Simulation summary

r²SCAN gives the (100) surface of CuPS in Pbcn a surface energy per unit area of 0.40 J/m².

r²SCAN predicts that the (100) face of AlTiTaO6 in P4_2nm, No. 102 has a surface energy per unit area of 1.22 J/m².

r2SCAN0 gives Te2O5 in P21 a calculated bandgap of 4.49 eV.

a calculation of effective masses (r2SCAN on HSE06's structure, without spin-orbit coupling) gives Cu2CdGeTe2S2 in C2, No. 5 an electron effective mass in the lightest direction of 0.10 m0, an electron effective mass in the heaviest direction of 0.13 m0, an electron DOS mass of 0.10 m0, a CB to CB+1 separation ΔE at the CBM k-point of 1.41 eV, a minimum CB to CB+1 separation ΔE_min around the CBM of 1.32 eV and an energy separation between the CBM and the opposite-spin conduction band edge of 0.00 eV.

r²SCAN predicts that La4SiO2 in Cmcm, No. 63 has a calculated bandgap of 0.00 eV.

r²SCAN predicts that the (010) face of CaCo5P3 in Cmcm, No. 63 has a WF of 3.98 eV.

Experimentally, Cu4SnS4 (Pnma) has a band gap of 0.92 eV. HSE06 gives orthorhombic Cu4SnS4 a calculated Eg^dir of 0.58 eV.

HSE06 predicts that Sr2Cu(HSeO3)2(SeO3)2 in P-1, No. 2 has a calculated bandgap of 4.19 eV.

r²SCAN gives the (001) surface of Cs2Pd3 in C2/m a surface energy per unit area of 0.05 J/m².

r²SCAN predicts that double perovskite Sr2ZnMoO6 in I4/m, No. 87 has a r2SCAN-calculated ε_inf of 4.83.

Experiment gives LaFeO3 (Pnma) a saturation moment per atom of 0.0088 μB (orthorhombic perovskite, single crystal, in a saturating field, weak ferromagnetic moment of canted antiferromagnet, bulk). r2SCAN+U+rVV10 gives orthorhombic LaFeO3 a magnetization M of 0.00 Bohr magnetons per atom.

r2SCAN+rVV10 gives the (100) surface of Na2CuP in Cmcm a surface energy per unit area of 0.54 J/m².

HSE06 gives Ag2CuPO4 in P1, No. 1 a calculated bandgap of 1.63 eV.

r²SCAN predicts that the (211) face of YPt2Zn4 in P4_2/mnm, No. 136 has a surface energy per unit area of 1.24 J/m².

r2SCAN+rVV10 predicts that RaSbO2Br in Cmcm has a rigidity modulus of 19 GPa and an E-modulus of 49 GPa.

r²SCAN gives Zr5Bi in Cmmm a calculated bandgap of 0.00 eV.